Compound	Space group	System	Theory	Result
HfTa8MoGa2	Cccm	(110) surface	DFT (r2SCAN)	surface energy γ 2.4 J/m2
ordered ScTa₀.₂₅Nb₀.₇₅O₄	Pmm2, orthorhombic	-	DFT (PBEsol)	ΔH_f -3.1 eV/atom
Li₂Na₄GeSbS₂	Pm, monoclinic	-	r²SCAN, from the optical spectrum	conduction-electron plasma energy 1.64 eV
Cu₂Co₂Ti₃Sb₄	R-3m, rhombohedral	-	DFT (r2SCAN)	density 7.21 g/cc; decomposition energy (negative if stable) 80 meV/atom; cohesive energy 4.16 eV/atom; DOS at E_F 0.22 per eV per atom